DFT results

OFR2 predicts that N6 Ta1 Zr5 [Pm] has a density of states within about 0.4 eV of the Fermi level of 0.322 states/eV per atom.
DFT-PBEsol predicts that a Ga substitutional on Ge (Ga_Ge) (site 3 of 3) in Ag1 Ge4 La2 Pt3 [C222] (1 in 12) has a density of states within about 0.4 eV of the Fermi level of 0.480 states/eV per atom.